PET-MAD-S 1.6 (machine-learned potential) gives the point defect Ca_Y (site 1 of 3) in Y3Sc2InN6 (C2) (1 out of 9) an energy of substitution of 2.06 eV.

PBEsol predicts that the (11-20) surface plane of Ta3W2Mo (P3m1) (4.6 Å thick) has a density of states N(E) averaged over approximately E_F ± 0.2 eV of 1.244 states/eV per atom.

LDA+U predicts that the (10-10) surface plane of Li3SmBi2 (P-3m1) (4.1 Å thick) has a work function of 3.43 eV.

r²SCAN+D3(BJ) gives the (100) surface plane of NbRhAu (I4mm) (8.4 Å thick) a work function of 4.37 eV.